We ran HISS on a Ga–vacancy defect pair (Ga_Al–V_O) in alpha-Al2O3 (net spin 0 μB at charge +2 and 1 μB at charge +1, in a metastable form at charge +2) (remark: one charge is never the lowest (negative U); such values missed their lab check) and found that its relaxation energy in charge state +2, from the equilibrium geometry of charge state +1 is 1.71 eV, its dimensionless Huang–Rhys coupling constant S for the defect relaxing in charge state +2 from its charge +1 geometry is 39, its energy of the effective phonon mode at charge +2, 1D configuration coordinate for the +2/+1 transition is 38 meV, its relaxation energy in charge state +1, from the equilibrium geometry of charge state +2 is 1.67 eV, its dimensionless Huang–Rhys coupling constant S for the defect relaxing in charge state +1 from its charge +2 geometry is 38 and its energy of the effective phonon mode at charge +1, 1D configuration coordinate for the +2/+1 transition is 37 meV.